Calculated properties

## Na$_3$MoO$_3$F$_3$ in R3
r²SCAN results
shear modulus: 26 GPa
Young's modulus: 68 GPa